First-principles data

Crystal, Space group, System, Theory, Remark, Lowest plasmon energy ħω_p (highest-conductivity or averaged polarization) [eV]
orthorhombic SrCaTl, No. 62, "wavelength: 300, thickness: 10", "PBEsol, for the best-conducting or the mean polarisation", above a zero of ε1 at 0.75 eV that is too damped to count, 9.48
monoclinic Cs4C29, No. 10, "wavelength: 633, thickness: 10", "PBEsol, for the best-conducting or the mean polarisation", -, 2.05
trigonal Na8Ni3Ga4, No. 164, -, "r2SCAN+rVV10, for the best-conducting or the mean polarisation", -, 10.00
orthorhombic Sc2Sn7, No. 71, -, "r2SCAN, for the best-conducting or the mean polarisation", -, 14.93
BaYSi4, P6/mmm, "wavelength: 633, thickness: 10", "PBE, for the best-conducting or the mean polarisation", -, 12.45
hexagonal LuMgPd, No. 189, -, "r2SCAN, for the best-conducting or the mean polarisation", -, 12.34
BaCaCuGa, Amm2, -, "r2SCAN, for the best-conducting or the mean polarisation", above a zero of ε1 at 3.22 eV that is too damped to count, 9.51
orthorhombic BaSrPt, No. 62, -, "r2SCAN, for the best-conducting or the mean polarisation", -, 2.52
rhombohedral NaCu2S2, No. 166, -, "r2SCAN, for the best-conducting or the mean polarisation", -, 2.10
tetragonal Sc2Ga5Sn, No. 123, -, "r2SCAN, for the best-conducting or the mean polarisation", -, 14.89
tetragonal Hf4N5, No. 87, "wavelength: 633, thickness: 10", "PBE, for the best-conducting or the mean polarisation", -, 1.44
tetragonal SrIn6Bi, No. 123, -, "r2SCAN, for the best-conducting or the mean polarisation", -, 11.48
CaLuBe2B2, P-6m2, -, "r2SCAN, for the best-conducting or the mean polarisation", -, 3.69
tetragonal LiOsB, No. 129, -, "r2SCAN+rVV10, for the best-conducting or the mean polarisation", above a zero of ε1 at 1.59 eV that is too damped to count, 21.74
trigonal K5CdAs2, No. 164, -, "r2SCAN+rVV10, for the best-conducting or the mean polarisation", above a zero of ε1 at 0.56 eV that is too damped to count, 7.12
tetragonal Y2BiTh2O6, No. 139, -, "r2SCAN, for the best-conducting or the mean polarisation", -, 1.82
tetragonal Li4Zn3Ge, No. 115, -, "r2SCAN, for the best-conducting or the mean polarisation", above a zero of ε1 at 2.18 eV that is too damped to count, 12.85
cubic Zr3Pt, No. 223, "wavelength: 633, thickness: 10", "r2SCAN, for the best-conducting or the mean polarisation", -, 13.22
orthorhombic MoBr2F2, No. 65, -, "r2SCAN, for the best-conducting or the mean polarisation", -, 1.22
orthorhombic LuBN, No. 63, "wavelength: 633, thickness: 10", "PBE, for the best-conducting or the mean polarisation", -, 1.79
YPd2Sb, Fm-3m, -, "r2SCAN, for the best-conducting or the mean polarisation", -, 12.71
SrIn6Al, Fm-3m, "wavelength: 532, thickness: 10", "PBEsol, for the best-conducting or the mean polarisation", -, 11.22
cubic KCa7, No. 225, -, "r2SCAN, for the best-conducting or the mean polarisation", -, 3.93
tetragonal NbGeSb, No. 129, "wavelength: 633, thickness: 10", "r2SCAN, for the best-conducting or the mean polarisation", -, 18.74